First-principles data

| formula | system | method | remark | E_form (E_F at midgap) [eV] | q minimizing the formation energy E_f(q) at E_F = E_g/2 above the VBM [e] |
|---|---|---|---|---|---|
| tetragonal perovskite lead titanate | F substitutional on O (FO), Wyckoff position 1b, coordinated by 1 Ti at an average distance of 1.76 Å, chemical potentials referenced to the elemental phases (Δμ_i = 0) | rev-vdW-DF2 with HSE06 band edges | not checked against measurements | -0.81 | 1 |